First-principles data

trigonal GeSi3C3Sn in P3m1, no. 156, Ge_Si (q = 0) (site 3 of 3), vs. pure elements, 32 atoms/cell
functional: DFT-r2SCAN
formation energy: 0.86 eV

monoclinic aluminum chloride AlCl3 in C2/m, no. 12, freestanding sheet, number of layers: 1
functional: DFT (LDA)
electron affinity: 2.69 eV